First-principles data

Rh<sub>3</sub>IrCa<sub>2</sub> (R-3m, rhombohedral), manganese on the iridium site (Mn<sub>Ir</sub>), sublattice concentration 1/4; r2SCAN; substitution energy -0.21 eV
W<sub>2</sub>NaRb<sub>3</sub>O<sub>8</sub> (P-3m1, trigonal), vanadium on the tungsten site, sublattice concentration 1/6; r2SCAN (remark: doubtful: two programs disagree under PBEsol); substitution energy 1.85 eV
Sn<sub>3</sub>Nb<sub>2</sub>S<sub>10</sub> (C2/m, monoclinic); rVV10; formation energy from the elements -0.73 eV/atom
CrWCN (P3m1), (11-20) surface, 8.4 Å film; r2SCAN; electron work function 4.67 eV